DFT results

| Compound | Space group | System | Method | Result |
|---|---|---|---|---|
| TeF6 | R-3 | - | derived from diffusion Monte Carlo on cohesion (with LDA's fixed nodes) and from the RPA on formation and cohesion (on r2SCAN's orbitals) | RPA underbinding in the cohesive energy 0.00 eV per atom |
| Nb5Ge3 | I4/mcm, No. 140 | (1 1 1)-oriented surface | r2SCAN | surface energy 2.1 J m-2 |